Calculated properties

RbKCrF6 (space group P63mc); PBE+U; highest spin moment of any atom 2.000 μ_B